First-principles data

compound	space group	case	method	remark	transverse orbital magnetoresistance Δρ/ρ at Bλ = 100 T nm (averaged over three axes) [%]	transverse orbital magnetoresistance Δρ/ρ at Bλ = 1000 T nm (averaged over three axes) [%]	longitudinal orbital magnetoresistance Δρ/ρ at Bℓ = 100 T nm, averaged over three axes [%]	longitudinal orbital magnetoresistance Δρ/ρ at Bℓ = 1000 T nm, averaged over three axes [%]
InPdY	P-62m	r²SCAN geometry	LAK + Boltzmann transport with a constant mean free path	not checked against measurements	2.9	57	1.3	19